Computed values

| Crystal | Symmetry | System | Method | Remark | Result | expt. |
|---|---|---|---|---|---|---|
| orthorhombic Ni₄B₃ | - | P = 6 GPa | SCAN | - | N(E) within ~0.4 eV of E_F 0.320 states/eV per atom | - |
| Ag2ZnAsSeS3 | Cc | - | WC | - | N(E) within ~0.4 eV of E_F 0.336 states/eV per atom | - |
| Mo₃TaSe₄Te₄ | Pm, No. 6 | - | rev-vdW-DF2 | - | N(E) within ~0.4 eV of E_F 0.396 states/eV per atom | - |
| AgCuHgGeSe₄ | Ama2, No. 40 | under uniaxial strain of +2.4% in the [100] direction, other dimensions fixed | PBEsol | - | N(E) within ~0.4 eV of E_F 0.425 states/eV per atom; energy difference ΔE with respect to the unstrained lattice 4.017 meV atom⁻¹; uniaxial stress (+ tensile, − compressive) 2.248 GPa | - |
| FeIr₂Zn | P4/mmm, No. 123 | ε_biax = +1% in the (001) plane | MVS | - | N(E) within ~0.4 eV of E_F 0.637 states/eV per atom; spin polarisation near the Fermi level -2.81 %; largest atomic spin magnetic moment 3.161 μ_B | - |
| Co₄Pt | I4/m, No. 87 | magnetic ordering: 120° spiral | vdW-DF-cx | - | N(E) within ~0.4 eV of E_F 2.134 states/eV per atom; largest atomic spin magnetic moment 0.943 μ_B; total energy relative to the calculation initialised with parallel magnetic moments 170.1 meV per Co atom | - |
| Ga2SbP2As | Pmm2 | - | AM05 | - | N(E) within ~0.4 eV of E_F 0.402 states/eV per atom | - |
| Ru6Cu2IrCo6 | Cm | -1.6% uniaxial strain along [001] | HISS | not the ground state | N(E) within ~0.4 eV of E_F 0.406 states/eV per atom; spin polarisation near the Fermi level -25.90 %; largest atomic spin magnetic moment 2.426 μ_B | - |
| BAlPSb | P4̄m2, No. 115 | - | WC | - | N(E) within ~0.4 eV of E_F 0.155 states/eV per atom | - |
| MgHfPtZn | P4̄2m, No. 111 | - | PBEsol | - | N(E) within ~0.4 eV of E_F 0.390 states/eV per atom; highest Gamma-point phonon wavenumber of the calculated cell 284.8 1/cm | - |
| SbS2 | Pa-3 | - | r2SCAN+D4 | - | N(E) within ~0.4 eV of E_F 0.588 states/eV per atom | - |
| VPt₃Se₆Te₂ | P3m1, No. 156 | +1% uniaxial strain parallel to [112̄0] | rev-vdW-DF2 | doubtful: the cells may differ in a second way, such as a distortion that only some of them made, so their differences needn't come from the stated change | N(E) within ~0.4 eV of E_F 0.477 states/eV per atom | - |
| Y4GeBiSe2 | Imma | - | WC | - | N(E) within ~0.4 eV of E_F 0.288 states/eV per atom | - |
| Ta₃HfO₈ | P2/c, No. 13 | - | r2SCAN-L | doubtful: the cells may differ in a second way, such as a distortion that only some of them made, so their differences needn't come from the stated change | N(E) within ~0.4 eV of E_F 0.558 states/eV per atom | - |
| AlMn | P4/mmm | - | MS2 | not the ground state | N(E) within ~0.4 eV of E_F 1.219 states/eV per atom; largest atomic spin magnetic moment 1.879 μ_B | AlMn (τ, P4/mmm): ordered moment 1.94 μB (for Mn) |
| Zr3TaSe8 | R-3m | - | r2SCAN+rVV10 | - | N(E) within ~0.4 eV of E_F 0.317 states/eV per atom | - |
| InSb | Cmcm, No. 63 | ε_biax = +1% in the (100) plane | LAK | - | N(E) within ~0.4 eV of E_F 0.369 states/eV per atom | - |
| ScFe₆Ge₄ | R3̄m, No. 166 | 120° spin structure | LDA | - | N(E) within ~0.4 eV of E_F 1.451 states/eV per atom; largest atomic spin magnetic moment 1.094 μ_B; total energy with respect to the ferromagnetically initialised state 126.9 meV per Fe atom | - |
| Cu₃SbTe₄ | Pmm2, No. 25 | Aem2 ordered phase | v2-sregTM | - | N(E) within ~0.4 eV of E_F 0.467 states/eV per atom | - |
| WTaSi₄C₆ | P3m1, No. 156 | - | r2SCAN | - | N(E) within ~0.4 eV of E_F 0.275 states/eV per atom | - |
| B4Al2PSb5 | P3m1 | - | r2SCAN | - | N(E) within ~0.4 eV of E_F 0.117 states/eV per atom | - |
| Sb₂Al₅P₄As₃ | R3m, No. 160 | - | r2SCAN | - | N(E) within ~0.4 eV of E_F 0.295 states/eV per atom | - |
| Mn3NbAg8 | P3m1 | at 10 GPa | r2SCAN | - | N(E) within ~0.4 eV of E_F 0.563 states/eV per atom; spin polarisation near the Fermi level -33.70 %; largest atomic spin magnetic moment 4.284 μ_B | - |
| Pd₃TaTeSe₇ | Pm, No. 6 | - | rVV10 | - | N(E) within ~0.4 eV of E_F 0.451 states/eV per atom | - |
| HfTa₃SiC₂ | Cmcm, No. 63 | - | r2SCAN+SOC | - | N(E) within ~0.4 eV of E_F 0.335 states/eV per atom | - |
| Hf₃Te₂Se | C2/m, No. 12 | at the lattice parameters of Ti₃Te₂Se | rev-vdW-DF2 | - | N(E) within ~0.4 eV of E_F 0.524 states/eV per atom | - |
| WIr2Co | I4/mmm | spins up-up-down-down | WC | - | N(E) within ~0.4 eV of E_F 0.915 states/eV per atom; largest atomic spin magnetic moment 0.989 μ_B; total energy relative to the calculation initialised with parallel magnetic moments 14.51 meV per Co atom | - |
| Ni₈AuCuSn₂ | P3m1, No. 156 | - | WC | - | N(E) within ~0.4 eV of E_F 1.067 states/eV per atom | - |
| Zr₆CN₄O | C2, No. 5 | - | PBEsol | - | N(E) within ~0.4 eV of E_F 0.308 states/eV per atom | - |
| MnAu₈Cu₂ | C2/m, No. 12 | - | HSE06 | - | N(E) within ~0.4 eV of E_F 0.243 states/eV per atom; spin polarisation near the Fermi level -2.22 %; largest atomic spin magnetic moment 4.536 μ_B | - |
| ordered Ta₁.₅Nb₁.₅W₂Mo₂ | Amm2, No. 38 | Amm2 ordered phase, 67% dissimilar pairs | HSE06 | - | N(E) within ~0.4 eV of E_F 0.530 states/eV per atom | - |
| HgVS₂ | Pmc2₁, No. 26 | ferromagnetic (100) planes stacked antiferromagnetically | LDA | - | N(E) within ~0.4 eV of E_F 0.598 states/eV per atom; largest atomic spin magnetic moment 0.167 μ_B | - |